Calculated properties

lone Co adatom on two epitaxial Ir monolayers strained to the in-plane lattice of the underlying Ru(0001); transition-state theory on RPBE with r2SCAN+rVV10's prefactor (remark: not checked against measurements; the added element's arrangement is assumed); jump rate per path along the easiest diffusion direction at 25 °C: 1.9e+08 s⁻¹; jump rate per path along the easiest diffusion direction at 100 °C: 1.3e+09 s⁻¹; jump rate per path along the easiest diffusion direction at 250 °C: 1.1e+10 s⁻¹; jump rate per path along the easiest diffusion direction at 400 °C: 3.6e+10 s⁻¹
single magnesium atom on the (100) face of tantalum; transition-state theory on PBEsol with r2SCAN+rVV10's prefactor (remark: the same calculation in r2SCAN+rVV10 missed its lab check on barriers); jump rate per path along the easiest diffusion direction at 25 °C: 65000 s⁻¹; jump rate per path along the easiest diffusion direction at 100 °C: 2.6e+06 s⁻¹; jump rate per path along the easiest diffusion direction at 250 °C: 1.8e+08 s⁻¹; jump rate per path along the easiest diffusion direction at 400 °C: 1.9e+09 s⁻¹